DFT results

| crystal | case | theory | remark | IR intensity per cell with the field normal to the surface [km/mol] |
|---|---|---|---|---|
| α-cristobalite SiO2(101) surface with 4.9 NH2/nm² | band of the Si-N stretch of NH2 bonded to Hf and Si (2 modes per cell) at the reacting site after the step N-H* + HfCl4 → N-HfCl3* + HCl, in-plane cell area of 1.6 nm² | HSE06-D3(BJ) | not checked against measurements; one of several forms of this termination; the product may have lower forms | 47 |
| ruthenium(0001) carrying a quarter monolayer of oxygen in hcp hollows, (2×2) | band of the Ru-F stretch of F bonded to Ru and W (mixed with the skeletal bend at W bonded to five F and O; 2 modes per cell) at the reacting site after the step WF6 → WF5* + F*, in-plane cell area of 1.0 nm² | rev-vdW-DF2 | not checked against measurements; the product may have lower forms | 1.3 |
| hydroxylated monoclinic HfO2(-111), with 2.3 terminal OH and 2.3 bridging OH per nm² | band of the twist of CH2 bonded to Al and C (mixed with the rock of CH3 bonded to C; one mode per cell) at the reacting site after the step O-H* + AlEt3 → O-AlEt2* + C2H6, 1.3 nm² cell | GGA-PBEsol | not checked against measurements; the product may have lower forms | 0.4 |
| β-Si3N4(0001) covered with NH2 (6.0 nm⁻²) and NH (6.0 nm⁻²) | band of the symmetric C-H stretch of CH3 bonded to C (2 modes per cell) at the reacting site before the step N-Hf(NH2)(NEtMe)2* + NH3 → N-Hf(NH2)2(NEtMe)* + HNEtMe (earlier: Hf(NEtMe)4 binds at N-H and loses NEtMe as HNEtMe, then NH3 replaces the grafted group's NEtMe with NH2, releasing HNEtMe), in-plane cell area of 1.5 nm² | GGA-PBEsol | not checked against measurements | 1.8 |
| Si(110) surface with all other sites capped by H | band of the bend of SiH bonded to Ge and two Si (2 modes per cell) beside the reacting site before the step Si2H6(g) → Si2H5* + H* (at two bonded surface atoms (bare Si and bare Ge)), in-plane cell area of 1.3 nm² | rev-vdW-DF2 | not checked against measurements | 1.4 |
| pristine Mo(110) slab | band of the torsion of CH3 bonded to two Mo and Pt (mixed with the symmetric Mo-C stretch of CH3 bonded to two Mo and Pt; one mode per cell) at the reacting site after the step Pt(MeCp)Me3 → Pt(MeCp)Me2* + Me*, in-plane cell area of 1.1 nm² | r2SCAN+rVV10 | not checked against measurements; other bonds also changed, which the equation doesn't show; the product may have lower forms | 0.1 |
| a-InGaZnO4 surface at a coverage of 6.9 OH/nm² | band of the Ga-O stretch of OH bonded to Ga and Mo (one mode per cell) at the reacting site after the step O-H* + MoO2Cl2 → O-MoO2Cl* + HCl, in-plane cell area of 1.2 nm² | r2SCAN+rVV10 | not checked against measurements; one small patch, and a learned potential made the glass; the product may have lower forms | 16 |
| pristine W(110) slab | band of the W-C stretch of CH bonded to two C and W (mixed with the skeletal bend at CH bonded to two C and two W; skeletal bend at CH bonded to two C and W; the lower in wavenumber of 2 such; one mode per cell) at the reacting site after the step aniline → NHPh* + H* (aniline dissociates at a bond to H), in-plane cell area of 1.1 nm² | rev-vdW-DF2 | not checked against measurements; the product may have lower forms | 0.2 |
| La2O3(0001) (hexagonal, hydroxylated, 10.0 OH/nm²) | band of the O-H stretch of OH bonded to Hf and La (one mode per cell) at the reacting site after the step O-H* + O-HfCl3* → (O)2HfCl2* + HCl (earlier: HfCl4 binds at O-H and loses Cl as HCl), in-plane cell area of 1.2 nm² | rev-vdW-DF2 | not checked against measurements; one of several forms of this termination; the product may have lower forms | 16 |